- orthorhombic Fe-Co-Pt compound Fe$_5$CoPt$_4$ in Cmmm: EAM (force field) compression modulus 193 GPa
- hexagonal Sr-Au compound SrAu$_5$ in P6/mmm: r2SCAN computed band gap 0.00 eV